Y4Rh intermetallic [I-42d, No. 122], cobalt incorporated on the rhodium sublattice (Co(Rh)), 1 in 6
functional: HSE06
remark: doubtful
ΔE_sub: 2.33 eV

CdZn5S3Se3 [Cm, No. 8], lithium incorporated on the zinc sublattice (Li(Zn)) (site 3 of 5), 1 in 15
functional: PET-OMAD-S (machine-learned potential)
ΔE_sub: -0.18 eV

In3Ga5TeSe7 [P3m1, No. 156], mercury incorporated on the gallium sublattice (Hg(Ga)) (site 3 of 5), 1 in 15
functional: r2SCAN+rVV10
ΔE_sub: 0.98 eV

WTiC2 (tungsten titanium carbide) [P31m, No. 157], tantalum incorporated on the titanium sublattice (Ta(Ti)) (3-fold site), 1 in 9
functional: r2SCAN
ΔE_sub: 0.06 eV

Sc3PdNi2 [P4/mmm], Fe substituting for Ni, 1 in 8
functional: r2SCAN+rVV10
ΔE_sub: 1.17 eV

Zr3AlC2 MAX phase [P63/mmc], Ti substituting for Al, 1 in 6
functional: PBEsol
ΔE_sub: 1.48 eV

LaAuGe (lanthanum gold germanide) [P-6m2, No. 187], zinc incorporated on the germanium sublattice (Zn(Ge)), 1 in 12
functional: r2SCAN+SOC
remark: doubtful: it includes the strain energy of another functional's geometry
ΔE_sub: 0.78 eV

ordered PtSe1.2Te0.8 [P-1, No. 2], bromine incorporated on the selenium sublattice (Br(Se)) (site 2 of 3), 1 in 12
functional: rev-vdW-DF2
remark: doubtful: it includes the strain energy of another functional's geometry
ΔE_sub: 0.31 eV

SnSi13 (tin silicide) [Imm2, No. 44], arsenic incorporated on the silicon sublattice (As(Si)) (site 1 of 7), 1 in 26
functional: HSE06
remark: doubtful: it includes the strain energy of another functional's geometry
ΔE_sub: 0.54 eV

HfZrAsP [P-3m1, No. 164], yttrium incorporated on the hafnium sublattice (Y(Hf)), 1 in 8
functional: MS-PBEl
remark: doubtful: it includes the strain energy of another functional's geometry
ΔE_sub: -0.39 eV

SrRhAl4Si2 (strontium rhodium aluminum silicide) [P4/mmm, No. 123], thallium incorporated on the aluminum sublattice (Tl(Al)), 1 in 16
functional: mBEEF
remark: doubtful: it includes the strain energy of another functional's geometry
ΔE_sub: 1.64 eV

CaGa4O7 [C2/c], Ta substituting for Ca, 1 in 4
functional: PBEsol
remark: doubtful
ΔE_sub: 5.81 eV